Computed values

Y3Zn2Al7 (R-3m), neutral Y vacancy (20-fold site), 48-atom supercell | LDA | density of electronic states g(E) within roughly 0.4 eV on either side of the Fermi level: 0.344 states/eV per atom
TaMoIr2Co4 (Amm2), neutral Ir vacancy, 32-atom supercell | r²SCAN | average outward breathing displacement of the defect's nearest neighbours: -0.044 Å | maximum atomic displacement in the host lattice: 0.096 Å
BaNiGe, film, in (001) orientation,, approximately 8 Å thick, indexed in the unit cell of the ordered structure | PBEsol | lattice parameter a: 7.706 Å | b lattice parameter: 9.799 Å | average nearest-neighbor distance ⟨dNN⟩: 2.557 Å | distance between the outermost atomic planes: 6.565 Å
BaV3O8 (P21/m), S substituting for O (site 3 of 6), 1 in 32 | mBEEF | total magnetic moment per cell: 4 μ_B | largest atomic spin magnetic moment: 1.009 μ_B
Na4Ag2PSb (Amm2), S substituting for Sb, 1 in 4 | r2SCAN+D3(BJ)-ATM | substitution energy: -0.5 eV
Al7NAs6 (R3), neutral interstitial As, 42-atom supercell | LDA (remark: doubtful) | total magnetic moment per cell: 0.000 μ_B | largest atomic spin magnetic moment: 0.000 μ_B
La4GaSb(100) (C2/c), 12.3 Å thick layer | HISS | calculated bandgap energy: 0.0 eV
Pt4NiCuAl9 (Cm), neutral Al vacancy (site 1 of 9), 45-atom cell | r²SCAN | density of electronic states g(E) within roughly 0.4 eV on either side of the Fermi level: 0.430 states/eV per atom
CaYIr4 (F-43m), neutral Ir antisite on the Y site, 24-atom supercell | r²SCAN | density of electronic states g(E) within roughly 0.4 eV on either side of the Fermi level: 0.776 states/eV per atom
RuAl8(110) (I4/mmm), 11.9 Å thick layer | HSE12s | calculated bandgap energy: 0.0 eV
Pb7S5Se2 (P-1), (100) surface, 8.2 Å film | r²SCAN | ionisation energy: 4.9 eV
Ti2TaCu6(10-10) (P6/mmm), 12.6 Å thick layer | PBEsol | surface formation energy: 2.5 J m-2
CsNa5As2 (P3m1) | r²SCAN | median of the energy distribution of optical transitions: 2.884 eV
Y2ZnAl (Fm-3m), Ga-for-Zn substitution, 1 in every 8 substituted | HSE06 | substitution energy: -0.5 eV
Ga2Al2PSbAs2 (Pm) | GAM | vL (polycrystal): 5.168 km/s | shear sound speed (polycrystalline): 3.117 km/s | θD from elastic constants: 351.4 K
SrHfO3 (Cmcm), Na-for-Sr substitution (4-fold site), 25% Na-doped | BLYP | total magnetic moment per cell: 0.925 μ_B | largest atomic spin magnetic moment: 0.108 μ_B